Computed values

crystal	symmetry	method	remark	energy relative to the Pnma structure [meV/atom]
NiGe	P6/mmm, no. 191	AM05	doubtful: it includes the strain energy of another functional's geometry	87.56